Calculated properties

| compound | space group | theory | result |
|---|---|---|---|
| orthorhombic rubidium manganese uranium selenide (RbMnUSe₃) | Cmcm | r2SCAN+rVV10 | modulus of the manganese nuclear quadrupole coupling e²Qq/h 33.9 MHz; highest-frequency Mn NQR line 10.1 MHz |
| orthorhombic La₄Se₃S | Cmmm | r2SCAN+rVV10 | CIE 1976 lightness 57; CIE a* 19; b* (CIELAB color) 12; C*_ab 23 |